Simulation summary

## Nb2PtSi2 (Immm)
DFT-PBEsol results
remark: without LO-TO splitting
highest-frequency Γ mode without LO–TO splitting: 516 cm^-1

## Ru2AgNi (P4mm)
MACE-MPA-0 (machine-learned potential) results
remark: without LO-TO splitting
highest-frequency Γ mode without LO–TO splitting: 193 cm^-1

## Mg2SiGeAs4 (I-4)
AM05 results
remark: without LO-TO splitting
highest-frequency Γ mode without LO–TO splitting: 385 cm^-1

## TaNb3C2As2 (P3m1), on the lattice of TaNb3C2P2
PET-OMat-S (machine-learned potential) results
remark: without LO-TO splitting
highest-frequency Γ mode without LO–TO splitting: 645 cm^-1

## CuGeAsTe (R3m), on the lattice of CuSiAsTe
DFT-PBEsol results
remark: without LO-TO splitting
highest-frequency Γ mode without LO–TO splitting: 261 cm^-1

## SnTaF6 (Fm-3m)
PET-OMat-S (machine-learned potential) results
remark: without LO-TO splitting
highest-frequency Γ mode without LO–TO splitting: 520 cm^-1

## Ca2RhCuGa (Imm2), at 1 GPa
DFT-r2SCAN results
remark: without LO-TO splitting
highest-frequency Γ mode without LO–TO splitting: 235 cm^-1

## PbBiO2F (P21/m), +1.5% uniaxial strain along [001], other dimensions held
DFT-r2SCAN results
remark: without LO-TO splitting
highest-frequency Γ mode without LO–TO splitting: 480 cm^-1

## CaVZnF6 (P312), on the lattice of SrVZnF6
MACE-MPA-0+D3(BJ) (machine-learned potential) results
remark: without LO-TO splitting
highest-frequency Γ mode without LO–TO splitting: 387 cm^-1

## GdGaAl3 (I4mm)
SevenNet-l3i5 (machine-learned potential) results
remark: without LO-TO splitting
highest-frequency Γ mode without LO–TO splitting: 375 cm^-1

## Sn4SiGe5 (Imm2), -3% biaxial strain in the (010) plane, other dimensions held
MACE-MPA-0 (machine-learned potential) results
remark: without LO-TO splitting
highest-frequency Γ mode without LO–TO splitting: 308 cm^-1

## Rb2AsF5 (I4mm)
DFT-PBEsol results
remark: without LO-TO splitting
highest-frequency Γ mode without LO–TO splitting: 600 cm^-1